Calculated properties

Task: estimate the PBEsol on r2SCAN geometries result for vacancy-assisted iridium migration in Ta2C [No. 164] (on Ta's site, paired with a vacancy of Ta) (remark: not checked against measurements; the host rearranges differently round the pair and the lone vacancy).
Answer: vacancy–solute binding energy, positive for attraction 0.76 eV

Q: What does RPBE on r2SCAN geometries give for vacancy-assisted tin migration in MoN [No. 62] (on Mo's site, paired with a vacancy of Mo, axes b < c < a) (remark: not checked against measurements; the perfect host can distort, which makes this less sure; a structure wasn't relaxed in its final electronic state)?
A: The vacancy–solute binding energy, positive for attraction is 1.05 eV.

Q: What does PBEsol on r2SCAN geometries give for V migration by the vacancy mechanism in IrAl [Pm-3m] (on Al's site, paired with a vacancy of Al) (remark: not checked against measurements)?
A: The vacancy–solute binding energy, positive for attraction is 0.02 eV.

Q: What does DFT (r2SCAN) give for vacancy-assisted rhenium migration in MoSi2 [No. 139] (on Mo's site, paired with a vacancy of Mo) (remark: not checked against measurements; may not be converged with the cell's size; a structure wasn't relaxed in its final electronic state)?
A: The vacancy–solute binding energy, positive for attraction is 0.15 eV.